| formula | symmetry | system | theory | remark | enthalpy of formation [eV atom⁻¹] | measured |
|---|---|---|---|---|---|---|
| Ga<sub>5</sub>Al<sub>2</sub>As<sub>4</sub>Bi<sub>3</sub> | R3m | - | DFT-PBEsol | - | -0.10 | - |
| In<sub>2</sub>Ga<sub>2</sub>N<sub>2</sub>AsSb | C2 | - | DFT-HSE06 | doubtful: it includes the strain energy of another functional's geometry | -0.06 | - |
| CrPt9Ag2 | P4/mmm | spins ferromagnetic | DFT (LDA) | doubtful: it includes the strain energy of another functional's geometry | -0.05 | - |
| ordered Hg<sub>0.6</sub>Cd<sub>0.4</sub>Te | R-3m | - | PET-OMAD-S (machine-learned potential) | - | -0.14 | - |
| InNi4Ga3 | R-3m | - | vdW-DF-cx | doubtful: it includes the strain energy of another functional's geometry | -0.26 | - |
| LaPdGa | P-6m2 | - | DFT-PBEsol | - | -0.81 | - |
| HfTiTa2Se2Te6 | P1 | - | OFR2 | doubtful: it includes the strain energy of another functional's geometry | -0.71 | - |
| PuCl<sub>3</sub> (plutonium(III) chloride) | P6<sub>3</sub>/mmc | - | DFT-PBEsol | - | -1.92 | PuCl3 (P63/m): formation enthalpy -230 kcal/mol (298 K) |
| PbLaAgS2Se | Cmcm | - | DFT-r2SCAN | - | -1.23 | - |
| Cd3HgSe4 | Pmm2 | - | SevenNet-l3i5 (machine-learned potential) | - | -0.52 | - |
| NbWCo<sub>4</sub> | F-43m | - | DFT (LDA) | doubtful: it includes the strain energy of another functional's geometry | -0.08 | - |
| Pb<sub>2</sub>NiWO<sub>6</sub> (lead nickel tungstate) | C2/m | - | DFT-PBEsol | - | -1.53 | - |
| ZrS2 | Pmmn | - | DFT-PBEsol | - | -1.43 | ZrS2 (P-3m1): formation enthalpy -135.3 kcal/mol (298 K) |
| ScSbSe<sub>3</sub> | P2<sub>1</sub>/m | - | r2SCAN+D3(BJ) | - | -1.12 | - |
| W<sub>2</sub>RuCo | P4/mmm | - | DFT-r2SCAN | - | 0.14 | - |
| ZnAsP | R3m | - | DFT-PBEsol | - | 0.14 | - |
| BaBi2Al2O7 | R32 | - | PBEsol+D3 | doubtful: it includes the strain energy of another functional's geometry | -2.27 | - |
| Nb<sub>2</sub>W<sub>7</sub> | P-3m1 | - | optPBE-vdW | - | -0.06 | - |
| Ti<sub>3</sub>TaNb<sub>2</sub>GeSi<sub>2</sub> | Amm2 | - | LAK | doubtful: it includes the strain energy of another functional's geometry | -0.62 | - |
| SrPdPb3 | I4mm | - | DFT-r2SCAN | - | -0.47 | - |
| Cu<sub>2</sub>CdSnS<sub>2</sub>Se<sub>2</sub> | C2 | - | DFT-PBEsol | - | -0.38 | - |
| Mo<sub>2</sub>Ir | Cmcm | - | DFT-PBEsol | - | -0.08 | - |
| KInMo<sub>2</sub>O<sub>8</sub> | P-3m1 | - | DFT-HSE06 | - | -2.02 | - |
| TaW<sub>5</sub>Cr | Fmm2 | - | r2SCAN+rVV10 | doubtful: it includes the strain energy of another functional's geometry | 0.06 | - |
| Mn7Pb | Fm-3m | - | TM | doubtful: it includes the strain energy of another functional's geometry | 0.58 | - |
| PbBiSbTe4 | P21/m | - | rev-vdW-DF2 | - | -0.23 | - |
| Nb3Cr2Mo3 | Immm | - | MACE-MPA-0 (machine-learned potential) | - | -0.01 | - |
| RbTlRuF<sub>6</sub> | F-43m | - | DFT-PBEsol | - | -2.06 | - |
| Ti<sub>5</sub>Ir | P4/mmm | - | DFT-PBEsol | - | -0.31 | - |
| Ga<sub>3</sub>P<sub>2</sub>As | Immm | - | DFT-PBEsol | - | -0.06 | - |
| Y<sub>2</sub>SbTe | Fd-3m | - | DFT-PBEsol | - | -1.33 | - |
| TiWNi<sub>2</sub>Si<sub>4</sub> | P2/m | - | mBEEF | doubtful: it includes the strain energy of another functional's geometry | -0.27 | - |